Computed values

formula, symmetry, method, result
monoclinic As₄S₂Se₂Br₃Cl, "Pm, No. 6", PBE+D3(BJ), Br–neighbour distance averaged over the 2 closest atoms 2.795 Å; Cl–neighbour distance averaged over the 2 closest atoms 2.668 Å
orthorhombic Cd₂BrCl₃, "Fmm2, No. 42", PBE+D3(BJ), Br–neighbour distance averaged over the 2 closest atoms 2.611 Å